Calculated properties

bare Cu(111) slab, surface Cu atom (bonded to 9 Cu, and to 2 C of the adsorbate; 0.1 Å above the adsorbate-free surface's top heavy atom) beside intact adsorbed hexafluoroacetylacetone (enol), coverage 1.14 per nm²
functional: PBEsol ΔSCF on r²SCAN+rVV10 geometries
remark: its lab check passed, but had no case like this
BE(Cu 2p3/2) relative to the Fermi edge with single-line experimental calibration: 932.82 eV
E_B(Cu 2p3/2) − E_B(substrate Cu 2p3/2): 0.01 eV